DFT results

Cs2OsCl2F4 (space group Fmmm), 189Os Mössbauer spectrum
functional: r2SCAN+rVV10
signed quadrupole coupling constant (QCC) of Os: 23.17 mm/s
main component V_zz of the EFG tensor at Os: 32.5 ×10²¹ V/m²
Os quadrupolar asymmetry parameter η_Q: 0.00

filled skutterudite BaOs4Sb12, Os-189 Mossbauer data
functional: r²SCAN
signed quadrupole coupling constant (QCC) of Os: 8.16 mm/s
main component V_zz of the EFG tensor at Os: 11.5 ×10²¹ V/m²
Os quadrupolar asymmetry parameter η_Q: 0.00